DFT results

1. BaCoCm2S5 (I4/mcm, #140): r2SCAN meta-GGA calculated least direct gap 0.69 eV
2. La2O4Pt (Cmce, #64): HSE06 hybrid DFT calculated least direct gap 1.95 eV, calculated band gap with spin-orbit coupling 1.77 eV, calculated least direct gap with spin-orbit coupling 1.77 eV
3. GdMoO5 (P21/c, #14): r2SCAN meta-GGA quadrupole coupling size (Mo) 3.84 MHz, highest NQR line (Mo) 1.07 MHz
4. Pt2HfGa (Fm-3m): r2SCAN meta-GGA reflectance (450 nm) 31 %, reflectance (550 nm) 44 %, reflectance (633 nm) 57 %, reflectance (650 nm) 62 %
5. HfPr2S5 (Pnma, #62): HSE06 hybrid DFT (remark: 4f levels left out) calculated least direct gap 1.79 eV, calculated band gap with spin-orbit coupling 1.76 eV, calculated least direct gap with spin-orbit coupling 1.76 eV
6. C3H5NO3 (P21/c): r2SCAN+rVV10 distance to the next valence band 0.00 eV
7. Mg2Sc3Zn2 (C2/m, #12): r2SCAN meta-GGA permittivity at 633 nm (ε1) -2.4, permittivity at 633 nm (ε2) 17
8. Hf5NiSb3 (P63/mcm, #193): r2SCAN meta-GGA mean Bader basin volume (Hf) 15.7 Å³, mean Bader basin volume (Ni) 17.6 Å³, mean Bader basin volume (Sb) 27.8 Å³
9. NbW4Cr (P4/mmm): r2SCAN meta-GGA plasma frequency 6.58 eV, rms Fermi velocity 7.77 ×10⁵ m/s, resistivity times mean free path 9.29 ×10⁻¹⁶ Ω m², lowest plasma frequency 6.07 eV, highest plasma frequency 6.82 eV, resistivity times mean free path along best axis 8.75 ×10⁻¹⁶ Ω m²
10. As2O6Sr (P63/mcm, #193): r2SCAN meta-GGA shear modulus 62.5 GPa, Young's modulus 161 GPa, Poisson ratio 0.29, density 4.94 g/cm³, hydrostatic bulk modulus 117 GPa, universal anisotropy index 0.82
11. Bi2CrSe6Tl3 (C2/m, #12): r2SCAN+rVV10 nearest neighbours (Cr–Se) 2.59 Å, nearest neighbours (Bi–Se) 2.92 Å, nearest neighbours (Tl–Se) 3.19 Å
12. PdSY2 (Cmcm, #63): r2SCAN meta-GGA reflectance (450 nm) 28 %, reflectance (550 nm) 46 %, reflectance (633 nm) 47 %, reflectance (650 nm) 47 %